Computed values

* Sc₃AlN₄ (I4/mmm), +1% equibiaxial strain in (001): LDA (remark: doubtful: the gap is so narrow that the bands may be inverted) electron effective mass 0.20 m_e
* AlBN₂ (P4̄m2): PBE+D3(BJ) electron effective mass 0.42 m_e